Calculated properties

orthorhombic Cd₂GeO₄ (Pbam, No. 55), using the Cd₂SnO₄ cell parameters by SevenNet-l3i5 (machine-learned potential) → shear modulus (Hill average) 30.38 GPa, Young's modulus (Hill average) 81.82 GPa, Poisson's ratio (Hill average) 0.346, longitudinal speed of sound in a polycrystal 4.481 km/s, transverse speed of sound in a polycrystal 2.172 km/s, elastic Debye temperature 306.6 K
tetragonal Ru₂AgNiAl₄ (P4mm, No. 99) by HSE06 → lowest optical phonon at the zone centre (negative if imaginary) 73.25 cm⁻¹
trigonal Pd₉SnPb₂ (P3̄m1, No. 164) by PBEsol → energy of formation -0.38 eV per atom
HfSe3 (P21/m), +0.75% uniaxial strain along [010] by HSE06+D3 → calculated band gap 1.08 eV [measured: unstrained HfSe3 (ZrSe3 type, P21/m): optical gap 1.02 eV (diffuse reflectance spectroscopy)]